HSE predicts that iron at a substitutional site (Fe_C) in cubic diamond (C) (charge +1, spin 1/2, about D2d symmetry, nucleus: Fe with 4 C at 1.75 Å, part of the defect and with the most spin) (remark: transition-metal guests' couplings missed their lab check; the orbital term is left out, and may be large) has a ⁵⁷Fe hyperfine principal value of smallest magnitude of -21.4 MHz, a ⁵⁷Fe principal HFCC (middle of the three by magnitude) of -21.4 MHz, a largest-magnitude principal value of the ⁵⁷Fe hyperfine tensor of 42.4 MHz and a core-polarization contribution to the ⁵⁷Fe isotropic hyperfine coupling constant of -39.5 MHz.